First-principles data

| Crystal | Symmetry | System | Method | Result |
|---|---|---|---|---|
| Ca2YSe3 | P-3m1 | on the lattice of Ca2YS3 | r²SCAN | avg. NN distance rNN 2.809 Å; mean distance between the selenium site and the 6 closest atoms 2.812 Å |
| AgLi2IrH6 | P-3m1, #164 | (0001)-plane biaxial strain: +1%, cell clamped out of plane | HSE06 | avg. NN distance rNN 1.795 Å; minimum first-shell coordination distance d_min of Li 2.018 Å; longest center-to-vertex distance in the Li coordination polyhedron 2.018 Å |